Computed values

The reaction Si-O + HBr → Si-Br + H-O of one molecule with one Si-O bond in a-La2Si2O7 (at one 1.66 Å bond picked for a low transition state, with the attacked Si bonded to 4 O, and the leaving O to 2 Si at an angle of 123° to the bond) was studied in rev-vdW-DF2 on r2SCAN+rVV10 geometries (remark: not checked against measurements; a learned potential made the glass; other bonds change too; the search is unsure in glasses with a metal; the molecule is no longer intact at the start), where its energy of the molecule beside the bond before it reacts (relative to the free gas and the empty glass) equals 0.91 eV.
La on Zr's site next to interstitial H in ZrSiO4 (space group I41/amd) (charge +2, spin 1, about C1 symmetry) was studied in r2SCAN on HSE06 geometries (remark: the defect's images may have set the spin's place), where its net spin on all the H atoms equals 0.00 electrons, its net spin on all the La atoms equals 0.01 electrons, its net spin on all the O atoms equals 2.06 electrons, its net spin on all the Si atoms equals -0.03 electrons and its net spin on all the Zr atoms equals -0.04 electrons.
Migration of the Ar interstitial in cuprite Cu2O (path: the lowest for long-range travel, charge 0) was studied in DFT-PBEsol (remark: not a true saddle in this method; an unconfirmed saddle; not checked against measurements), where its migration barrier equals -0.03 eV.
Within r2SCAN+rVV10, calcium-doped ZnS, hexagonal BN-like polymorph with planarity enforced, 25% cation-site doping (stress-free, one quasi-random Zn36Ca12S48 cell) is found to have a mean Bader charge of Zn of 1.00 e, a mean Bader charge of Ca of 1.50 e and a mean Bader charge of S of -1.12 e.